Simulation summary

GGA-PBE gives Cd2HgS2Se [P3m1] (P = 1 GPa) a unit-cell edge length a of 4.249 Å, a lattice parameter c of 20.80 Å, a ρ of 5.806 g/cm^3, a mean nearest-neighbour distance of 2.590 Å, a smallest first-neighbour distance of selenium of 2.638 Å and a longest center-to-vertex distance in the Se coordination polyhedron of 2.673 Å.

rev-vdW-DF2 predicts that Bi2FeAlO6 [Pmm2] (+2% biaxial strain in the (001) plane) (remark: not the ground state) has a unit-cell edge length a of 3.761 Å, a length of lattice vector b of 7.512 Å, a lattice parameter c of 4.590 Å, a ρ of 7.642 g/cm^3, a mean nearest-neighbour distance of 1.956 Å and a smallest first-neighbour distance of bismuth of 2.331 Å.

GGA-PBEsol predicts that a sheet of RuFeBr6 (remark: doubtful) has a unit-cell edge length a of 6.352 Å, a mean nearest-neighbour distance of 2.475 Å, a thickness d from the bottommost to the topmost atom of 2.834 Å, a smallest first-neighbour distance of bromine of 2.469 Å and a longest center-to-vertex distance in the Br coordination polyhedron of 2.515 Å.

GGA-PBEsol gives MnPO2S2 [Pm] (at 8 GPa) a unit-cell edge length a of 5.361 Å, a length of lattice vector b of 2.831 Å, a lattice parameter c of 4.790 Å, a ρ of 4.399 g/cm^3, a mean nearest-neighbour distance of 1.893 Å and an average nearest-neighbor distance at the 3-coordinate P site of 1.729 Å.